ZrSiO4 in I41/amd, interstitial Co / HSE06 / nearest-neighbour Co–O distance, charge state -3 1.90 Å
ferroelectric LiNbO3 in R3c, Co on Nb's site / HSE06 (remark: this charge state isn't settled) / nearest-neighbour Co–O distance, charge state +6 1.67 Å / off-center distance of the Co dopant, charge state +6 0.87 Å / nearest-neighbour Co–O distance, charge state +5 1.74 Å / off-center distance of the Co dopant, charge state +5 0.79 Å / nearest-neighbour Co–O distance, charge state +4 1.73 Å / off-center distance of the Co dopant, charge state +4 0.76 Å
ordered Hf0.5Zr0.5O2 in No. 65, Co interstitial / DD-RSH-CAM / nearest-neighbour Co–O distance, charge state +3 1.83 Å / nearest-neighbour Co–O distance, charge state +2 1.92 Å / nearest-neighbour Co–O distance, charge state +1 2.00 Å / nearest-neighbour Co–O distance, charge state -1 2.03 Å
cubic SrTiO3 in Pm-3m, Co on Sr's site / r2SCAN (remark: this charge state isn't settled) / nearest-neighbour Co–O distance, charge state +2 1.82 Å / off-center distance of the Co dopant, charge state +2 1.13 Å
α-quartz germanium oxide, Co on the Ge site / DD-RSH-CAM (remark: this charge state isn't settled) / nearest-neighbour Co–O distance, charge state +4 1.95 Å / off-center distance of the Co dopant, charge state +4 1.92 Å / nearest-neighbour Co–O distance, charge state +3 1.73 Å / off-center distance of the Co dopant, charge state +3 1.97 Å / nearest-neighbour Co–O distance, charge state 0 1.73 Å / off-center distance of the Co dopant, charge state 0 0.02 Å